DFT results

We ran r2SCAN on r2SCAN+rVV10 geometries on an I atom (bonded to C, and to 3 Cu of the surface) of intact adsorbed CF3I on bare Cu(111) surface (adsorbed at an areal density of 1.14/nm²) and found that its initial-state Bader charge of I (no core hole) is 0.06 e, its final-state Bader charge of I, including the core-hole charge is 0.21 e and its increase in the adsorbate's Bader electron population with the core hole (an overestimate of the charge transfer) is 0.90.